First-principles data

formula; symmetry; system; functional; remark; E_form [eV]
KCuH₂; No. 122; neutral H vacancy defect (VH), 32-site supercell, all Δμ = 0 relative to the elemental phases; TM; doubtful: it includes the strain energy of another functional's geometry; 1.46
Sc₂ZrIr₉; No. 123; neutral Ir vacancy defect (VIr) (site 1 of 4), 24-site supercell, all Δμ = 0 relative to the elemental phases; r2SCAN; -; 2.41
Y₈SiBi₃Te₄; No. 166; neutral Te vacancy defect (VTe) (site 2 of 2), 32-site supercell, all Δμ = 0 relative to the elemental phases; AM05; doubtful: it includes the strain energy of another functional's geometry; 3.83
ordered In₀.₅Al₀.₅N; No. 156; neutral Al-on-In antisite (AlIn), 36-site supercell, all Δμ = 0 relative to the elemental phases; r2SCAN; -; -3.41